First-principles data

compound, system, functional, remark, transition level (1+/1-) below Ec [eV]
Cl on O's site in amorphous In-Ga oxide (In:Ga = 1:5), "at an O site originally bonded to Ga at 1.84 Å, Ga at 1.84 Å, Ga at 1.92 Å", HISS, a learned potential made the glass; not checked against measurements; one site in one model; one of its charges may have a lower form; includes a lasting rearrangement of the glass, 0.40